* diamond cubic Si (Fd-3m), B–Fe complex (B<sub>Si</sub>–Fe<sub>i</sub>), lowest-energy configuration for each charge state: DFT-r2SCAN (remark: one charge would lose its carrier to a band) (+/0) defect level above the top of the valence band -0.14 eV, d(E<sub>T</sub> − E<sub>V</sub>)/dp, +1/0 level -12 meV/GPa, pressure coefficient of the (+1/0) transition level relative to the conduction band, as depth below the CBM -6 meV/GPa
* fluorinated monoclinic HfO2(001), with 7.6 bridging F per nm², surface Hf atom (bonded to 5 O and 2 F; 1.4 Å below the surface's top heavy atom; one of 4 alike): PBEsol ΔSCF on r2SCAN+rVV10 geometries (remark: its lab check passed, but had no case like this; one of several forms of this termination; the surface is metastable, as it has a lower form; its calibration, in a metal, may not carry over; less sure for a transition metal in a compound) vacuum-referenced Hf 4f7/2 core-level binding energy calibrated against one experimental peak 22.45 eV
* gas-phase EI fragmentation pathway FeI(CO)<sub>2</sub> + e⁻ → Fe(CO)<sub>2</sub> + I⁺ + 2e⁻: ωB97M-V//ωB97X-D3(BJ) (remark: not checked against measurements; the double hybrid and the other functionals disagree; includes a large, rough spin-orbit shift) thermochemical onset at 0 K 13.36 eV
* Hf(NEtMe)4 adsorbed on bare CoSi2(111), ending in a Si-Co-Si trilayer, adsorbed as the whole molecule, 0.91 per square nanometre: r2SCAN+rVV10 E<sub>def</sub>,surf 0.27 eV, ΔE<sub>def</sub> of the adsorbate 3.59 eV, adsorbate-surface interaction energy E<sub>int</sub> at the adsorbed geometry -7.39 eV, dispersion component of the adsorption energy from the nonlocal correlation functional -1.48 eV
* wurtzite GaN, N–N complex (N<sub>i</sub>–N<sub>i</sub>), lowest-energy configuration for each charge state: DD-r2SCAN (remark: not checked against measurements) (+/0) defect level above the top of the valence band 2.51 eV, d(E<sub>T</sub> − E<sub>V</sub>)/dp, +1/0 level -1 meV/GPa, pressure coefficient of the (+1/0) transition level relative to the conduction band, as depth below the CBM 39 meV/GPa
* α-cristobalite SiO2(101) with 4.9 single silanols per nm², etch step (*O)3SiF + HF(g) → (*O)2SiF2 + *OH (HF breaking the Si-O back bond, with a neighbouring group of the surface as the proton's relay), 1.63 nm² cell: r2SCAN+rVV10 QTAIM charge of the reacting Si atom in the transition state 3.38 e, QTAIM charge of the reacting F atom in the transition state -0.88 e
* 2H-MoS<sub>2</sub> (P6<sub>3</sub>/mmc), Al replacing Mo: r2SCAN+rVV10 (remark: the spin is unsure; a lower state may be missing) N<sub>unpaired</sub> (q = -2) 1, N<sub>unpaired</sub> (q = -3) 0.0, local magnetic moment on the Al atom in charge state -2, within its PAW sphere 0.00 μB
* monoclinic InGaZnO<sub>4</sub> (P2/m), P replacing O, ordered-cation model, O site with local environment In×3, Zn×1, mean 2.12 Å, N↑ − N↓ equivalent to 1 μB at q = +4 and 0 μB at q = +3: r2SCAN + one-dimensional multiphonon theory with HSE06 coupling (remark: it has rearranged away from the named sites; one charge is never the lowest (negative U); an unsure charge correction; one vibration describes it poorly; from an extrapolated curve; near or past the s-wave limit, so it only shows fast capture; such values missed their lab check badly, and real capture can be far faster) electron trapping cross-section at room temperature, direct multiphonon mechanism, trap charge +4 before capture 2.2e-11 cm²
* hexagonal SiC (P6<sub>3</sub>mc), Si_i at the Si core of the Frank partial (vacancy type), 4H, 1/4[0001] Burgers vector, ⟨11-20⟩ line, (0001) fault, lowest core configuration found, one defect per 12.3 Å of dislocation line: DFT-r2SCAN (remark: this method missed its lab check in Si; the core shifts or is rebuilt, so it depends on the defects' spacing) defect–dislocation interaction energy, attraction counted as positive, Fermi energy 0.57 eV above the valence band edge 5.45 eV, defect–dislocation interaction energy, attraction counted as positive, Fermi energy 1.74 eV above the valence band edge 7.20 eV
* reaction Ru(tmm)(CO)* → Ru(CO)* + tmm* on Al-terminated RuAl(100), tmm: trimethylenemethane: RPBE//rev-vdW-DF2 (remark: DFT didn't follow the whole path; an earlier saddle may be higher) activation energy from the adsorbed reactant 1.02 eV
* gaseous GaO, name: gallium monoxide: ωB97X-D3(BJ) Ga–O distance 1.711 Å
* ZrO2 (Pca21), Ag on Zr's site: DFT-r2SCAN (remark: the spin is unsure) local magnetic moment on the Ag atom in charge state -2, within its PAW sphere 0.47 μB
* electron-impact fragmentation of BH<sub>2</sub>(NH<sub>3</sub>) gas into the anion BH<sub>2</sub>⁻ and the cation NH<sub>3</sub>⁺: CCSD(T)//ωB97X-D3(BJ) (remark: not checked against measurements; a ground state's spin is unsure) thermochemical onset at 0 K 11.16 eV
* the aqueous reaction Si(CH3)(OSiH3)3 + H2O2 → Si(OCH3)(OSiH3)3 + H2O, undissociated molecules at 1 mol/L in pure water, no explicit solvent: ωB97M-V/C-PCM//B3LYP-D4 (remark: checked against only a few measurements) Gibbs free energy of reaction at 25 °C -323.7 kJ/mol
* the reaction cyclo[C(CH2CH3)CCHCHCH]* + O* → cyclo[C(CHCH3)CCHCHCH]* + OH* on Ru(10-15): r2SCAN+rVV10//rev-vdW-DF2 (remark: the same calculation in rev-vdW-DF2 missed its lab check) transition-state energy relative to the separately adsorbed reactants 1.29 eV
* layered Ruddlesden-Popper perovskite Ca<sub>3</sub>Ti<sub>2</sub>O<sub>7</sub>, (001) film at -2% biaxial strain, space group Cmc21, the ideal Ruddlesden-Popper cell's axes a ≤ b: DFT-PBEsol (remark: the same calculation in r2SCAN+rVV10 missed its lab check; the cell is polar, so this may be a frozen ferroelectric's response; r2SCAN+rVV10 missed a lab check of how strain shifts anatase's soft mode) ω<sub>soft</sub> (E ∥ a) 115 cm⁻¹, frequency of the soft mode polarized along b 115 cm⁻¹, soft-mode frequency along the c axis 217 cm⁻¹, Δε<sub>soft</sub>/ε<sub>ion</sub> along a 0.17, soft-mode dielectric strength normalised to the sum over all polar phonons (E ∥ b) 0.17, soft-mode share of the c-axis lattice permittivity 0.18
* CH<sub>2</sub>CHCHCHCHCH* → CH<sub>2</sub>CHCHCCHCH* + H* on Cu(111): rev-vdW-DF2 (remark: this method missed its lab check) activation energy from the adsorbed reactant 1.18 eV
* twin boundary on (31-44) in hcp Re: DFT-PBEsol (remark: not checked against measurements; may depend on the cell's size) interfacial work of separation 5.99 J m-2
* polar orthorhombic (Pca21) Hf0.5Zr0.5O2 with Lu on 18.8% of the cation sites and compensating vacancies on 4.69% of the O sites, stress-free, one quasi-random Hf13Zr13Lu6O61 cell: r2SCAN+rVV10 (remark: not checked against measurements; the polar phase is strongly distorted) cell length a 5.236 Å, cell parameter b 5.079 Å, c-axis lattice parameter 5.119 Å
* gaseous Ir(O2CH), name: (formato)iridium: B2GP-PLYP-D3(BJ)//ωB97X-D3(BJ) (remark: not checked against measurements; a ground state's spin is unsure) vertical ionisation energy (VIE) 8.67 eV, AIE 8.09 eV, vertical first electron affinity 1.45 eV
* clean (010) facet of α-MoO<sub>3</sub>, ligand transfer O* + BF3 → O-BF2* + F*, which hands F to a top Mo atom (originally bonded to 6 O), lateral cell area of 1.29 nm²: r2SCAN+rVV10 (remark: not checked against measurements; a structure isn't fully relaxed; the slab may be too thin) reaction energy ΔE<sub>r</sub> from the isolated reactants to the product 0.49 eV
* dissociation step Al(CH<sub>3</sub>)(a) → Al(a) + CH<sub>3</sub>(a) on tungsten (110): harmonic transition-state theory on optB88-vdW//rev-vdW-DF2 (remark: the same calculation in rev-vdW-DF2 missed its lab check on barriers; no saddle, as the path falls straight to the products) 200 °C forward rate constant, log10(k/s⁻¹) 3.8, 300 °C forward rate constant, log10(k/s⁻¹) 5.0, 400 °C forward rate constant, log10(k/s⁻¹) 5.9, log10(k<sub>rev</sub>/s⁻¹) at 300 °C, per site at unit coverages 7.0
* 2H-MoTe<sub>2</sub>, B replacing Te, chemical potentials referenced to the elemental phases: rev-vdW-DF2 with HSE06 band edges (remark: not checked against measurements) defect formation energy E^f for a mid-gap Fermi level 2.44 eV, thermodynamically stable charge state at E<sub>F</sub> = E<sub>VBM</sub> + E<sub>g</sub>/2 -1 e
* MeCHO adsorbed on β-Si3N4(0001) with 6.0 NH2 and 6.0 NH per nm², coverage 0.67 per nm², intact: RPBE-D3//r2SCAN+rVV10 (remark: not checked against measurements; at best metastable, as a reacted form is lower in r2SCAN+rVV10) binding energy to the surface (negative if bound) -0.41 eV